Computed values

Within SevenNet-0 (machine-learned potential), Cs2LaBiSe4 in P2/m is found to have a volume of 36 Å³ per atom.
Within HISS, a lithium dopant on a nickel site in tetragonal Ca2NiAgC in P4/mmm, no. 123 (25% Li substitution) is found to have a DOS near E_F (about ±0.4 eV) of 0.305 states/eV per atom.